crystal  case  theory  remark  highest harmonic vibrational frequency of H [1/cm]  Bader charge of H [e]
a-In-Ga-Mg-O (In:Ga:Mg = 1:1:1) containing an H_i defect  defect charge -1, H bridging Ga and Mg at 1.67 and 2.15 Å respectively, H to nearest O 2.49 Å  r2SCAN  a learned potential made the glass; this method's wavenumbers just missed their lab check  1534  -0.56